First-principles data

A Sn_Mg[0] center (next to 3 Mg, 1 Sn and 12 Zn) in trigonal Mg₃Zn₈Sn (P3m1) (simulation box of 36 atoms) was studied in r2SCAN meta-GGA, where its avg. 1NN radial relaxation around the defect (+ outward, − inward) equals 0.038 Å and its maximum displacement of a host atom from its unrelaxed position equals 0.070 Å.
Hg substituting for Ga (site 2 of 4) in Ga2SeS (P-6m2) (1 in 24) was studied in r2SCAN+rVV10 (remark: doubtful), where its total magnetic moment per cell equals 0.125 μ_B and its max. atomic spin moment m_s equals 0.012 μ_B.
Within SevenNet-l3i5 (machine-learned potential), a B_N center (site 5 of 5) in orthorhombic Hf₆Zr₂CN₇ (Pmmm) (1 of 14 replaced) is found to have a substitution energy E_sub of 1.74 eV.
A Cu_Zn center in monoclinic CdSnZnO₃ (P2₁/m) (1 of 4 replaced) was studied in MACE-MPA-0+D3(BJ) (machine-learned potential) (remark: doubtful: it relaxed to a cell whose proportions differ from the given one's by over 8%), where its substitution energy E_sub equals 1.77 eV.
Within GGA-PBEsol, Ba2AlBiO6 (Fm-3m) is found to have an isotropic shear modulus μ (Hill approximation) of 91.29 GPa, a Hill-averaged Young's modulus of 225.2 GPa, a second-order elastic constant C11 of 239.1 GPa, a second-order elastic constant C12 of 91.68 GPa, a second-order elastic constant C44 of 105.3 GPa and a Poisson's ratio (Voigt–Reuss–Hill average) of 0.234.
Pd2AlS3 (Cm) was studied in PET-MAD-S 1.6 (machine-learned potential), where its isotropic shear modulus μ (Hill approximation) equals 29.45 GPa, its Hill-averaged Young's modulus equals 78.76 GPa, its Γ-point frequency of the computational cell's topmost phonon branch equals 467.0 cm-1, its Poisson's ratio (Voigt–Reuss–Hill average) equals 0.337, its longitudinal acoustic velocity (polycrystalline average) equals 4.956 km/s and its isotropic aggregate V_S equals 2.457 km/s.
A Zn_Sn center in cubic Ti₃Sn (Pm3̄m) (12.5% Zn-doped) was studied in HSE06 hybrid DFT, where its electronic DOS in a window of about ±0.4 eV centered on the Fermi energy equals 0.908 states/eV per atom.
Within DFT-LDA, the (11-20) surface of In5P4As (R-3m) (5.8 Å film) is found to have an electronic DOS in a window of about ±0.2 eV centered on the Fermi energy of 0.716 states/eV per atom.